Calculated properties

According to DD-RSH-CAM, Fe_Si in Si2CN4 [Aea2] has a nearest-neighbour Fe–N distance, charge state -1 of 1.88 Å, a Fe off-site displacement, q = -1 of 0.14 Å, a nearest-neighbour Fe–N distance, charge state -2 of 1.98 Å and a Fe off-site displacement, q = -2 of 0.27 Å.